Na2PtIBr5 (space group P1) was studied in rVV10, where its E_form equals -1.1 eV atom⁻¹.
hexagonal NiYAs (space group P6̄m2) was studied in MACE-MPA-0 (machine-learned potential), where its E_form equals -1.1 eV atom⁻¹.
tetragonal Ba₄GeP (space group P4/mmm) was studied in OFR2, where its E_form equals -0.8 eV atom⁻¹.
cubic ZnAuLaCa (space group F4̄3m) was studied in vdW-DF-cx, where its E_form equals -0.6 eV atom⁻¹.
Within DFT-PBEsol, cubic Sc₃CPb (space group Pm3̄m) is found to have an E_form of -0.8 eV atom⁻¹.
Within MACE-MPA-0 (machine-learned potential), tetragonal Bi₂Sr₅O₂ (space group P4/mmm) is found to have an E_form of -1.8 eV atom⁻¹.
monoclinic Al₂Ca₆O (space group C2/m) was studied in DFT-PBEsol, where its E_form equals -0.8 eV atom⁻¹.
Within MACE-MPA-0 (machine-learned potential), orthorhombic ordered ReSTe₀.₅Se₀.₅ (space group Imm2) is found to have an E_form of -0.5 eV atom⁻¹.
Within OFR2, cubic PtCo₃N (space group Pm3̄m) is found to have an E_form of -0.1 eV atom⁻¹.
tetragonal GaFeMg (space group I4mm) was studied in DFT (r2SCAN) (remark: not the ground state; doubtful), where its E_form equals 0.1 eV atom⁻¹.
Within hybrid DFT (HSE06), tetragonal ordered In₂As₀.₅P₀.₅Bi (space group I4̄) is found to have an E_form of -0.2 eV atom⁻¹.
tetragonal NiIrMo₂ (space group P4/mmm) was studied in RPA@r²SCAN, where its E_form equals -0.1 eV atom⁻¹.
Within MACE-MPA-0 (machine-learned potential), orthorhombic MgSrS₄ (space group I222) is found to have an E_form of -1.1 eV atom⁻¹.
tetragonal PbCdP₂ (space group I4̄2d) was studied in LAK (remark: doubtful: it includes the strain energy of another functional's geometry), where its E_form equals 0.0 eV atom⁻¹.
Within DFT (r2SCAN), In3Al2P4Bi (space group R3m) is found to have an E_form of -0.3 eV atom⁻¹.
tetragonal Ga₂MgTe₄ (space group P4̄2m) was studied in DFT (r2SCAN), where its E_form equals -0.6 eV atom⁻¹.
Within MACE-MPA-0 (machine-learned potential), tetragonal PdBa₂H₄ (space group I4/mmm) is found to have an E_form of -0.6 eV atom⁻¹.
orthorhombic GaZnAsO (space group Pca2₁) was studied in DFT (r2SCAN), where its E_form equals -0.9 eV atom⁻¹.
Within rVV10, Hf2SnSe6 (space group R-3) is found to have an E_form of -0.9 eV atom⁻¹.
Within DFT-PBEsol, trigonal K₂RbI₃ (space group P3̄m1) is found to have an E_form of -1.6 eV atom⁻¹.
rhombohedral TlSr₂NaCl₆ (space group R3) was studied in DFT (r2SCAN), where its E_form equals -2.3 eV atom⁻¹.
Within hybrid DFT (HSE06), orthorhombic TiW₃Se₄Te₄ (space group Pmm2) (remark: doubtful: it includes the strain energy of another functional's geometry) is found to have an E_form of -0.5 eV atom⁻¹.
Within DFT (LDA), tetragonal TiRb₂Br₆ (space group I4/m) is found to have an E_form of -1.9 eV atom⁻¹. Measurements on TiRb2Br6 (Fm-3m) find a formation enthalpy of -1517 kJ/mol.
Within DFT (r2SCAN), rhombohedral YTeF (space group R3̄m) is found to have an E_form of -2.8 eV atom⁻¹.
LaRu2Si2B (space group P4/mmm) was studied in hybrid DFT (HSE06), where its E_form equals -0.8 eV atom⁻¹.
Within DFT (r2SCAN), triclinic ordered MgSi₀.₇₅Ge₀.₂₅N₂ (space group P1) is found to have an E_form of -1.2 eV atom⁻¹.
Sc4Bi3Te (space group Cmmm) was studied in r²SCAN+SOC, where its E_form equals -1.0 eV atom⁻¹.
Within mBEEF, ZrPt8 (space group I4/mmm) (remark: doubtful: it includes the strain energy of another functional's geometry) is found to have an E_form of -0.5 eV atom⁻¹.
trigonal TiN₂O₆F₂ (space group P3̄) was studied in DFT (LDA) (remark: doubtful: it includes the strain energy of another functional's geometry), where its E_form equals -1.2 eV atom⁻¹.
Within RPA@r²SCAN, RbSnP (space group R3m) is found to have an E_form of -0.4 eV atom⁻¹.
Within DFT (r2SCAN), trigonal In₅AlAs₆ (space group P3̄1m) is found to have an E_form of -0.1 eV atom⁻¹.
Ga2SnPbSe2 (space group R3m) was studied in r²SCAN+rVV10 (remark: doubtful: the cells may differ in a second way, such as a distortion that only some of them made, so their differences needn't come from the stated change), where its E_form equals -0.3 eV atom⁻¹.